formula & symmetry & system & functional & remark & electron affinity [eV] & lab value \\
\hline
CdTeMoO6 & P-421m & free-standing 2D crystal, 2L & DFT-r2SCAN & - & 5.0 & - \\
2H-SiC & P63mc & (10-10) surface, 8.0 Å film, hydrogen-capped & HSE06@PBE & - & 1.7 & - \\
Sc2BiO4Br & P4/mmm & (101) surface, 10.8 Å film & DFT-PBE & - & 2.8 & - \\
ordered Cs0.5Rb0.5F & R-3m & (11-20) slab, 6.3 Å thick & HSE06@PBE & - & 0.9 & - \\
InTe & - & free-standing 2D crystal & r2SCAN+D3(BJ) & - & 3.9 & - \\
CsCl-type CsI & Pm-3m & (110) slab, 6.6 Å thick & DFT-PBE & - & 1.6 & CsI (Pm-3m): electron affinity = 0.1 eV \\
Sb2SSeTe & R3m & sheet, 3 layers & r2SCAN+D4 & doubtful & 4.5 & - \\
GaAl2As3 & P3m1 & (11-20) slab, 10.1 Å thick & SCAN & - & 4.4 & - \\